compound & case & theory & remark & result \\
\hline
Si(110), with one H on each top Si atom & band of the antisymmetric deformation of CH3 bonded to Si (6 modes per cell) at the reacting site after the step Si-H* + SiMe3(NMe2) → Si-SiMe3* + HNMe2, 1.3 nm² cell & DFT (PBEsol) & not checked against measurements; the product may have lower forms; rough, from few k-points & IR intensity per cell summed over both in-plane directions 49 km/mol \\
amorphous SiO₂ slab bearing 4.1 OH per square nanometer of surface & band of the scissor of CH2 bonded to C and N (mixed with the antisymmetric deformation of CH3 bonded to C; 2 modes per cell) at the reacting site after the step O-H* + O-Hf(NEtMe)3* → (O)2Hf(NEtMe)2* + HNEtMe (earlier: Hf(NEtMe)4 binds at O-H and loses NEtMe as HNEtMe), 1.5 nm² cell & rev-vdW-DF2 & not checked against measurements; one small patch, and a learned potential made the glass; the product may have lower forms & absolute IR intensity A per cell (E-field perpendicular to the surface) 2.2 km/mol \\